Computed values

Q: What does r2SCAN give for PdSeF6 (#148)?
A: The average partial charge on palladium by Bader partitioning is 1.38 e, the average partial charge on selenium by Bader partitioning is 2.39 e and the average partial charge on fluorine by Bader partitioning is -0.63 e.

Task: estimate the r²SCAN+rVV10 result for AgSn2Se3S (#166).
Answer: DOS at the Fermi level 0.43 per eV per atom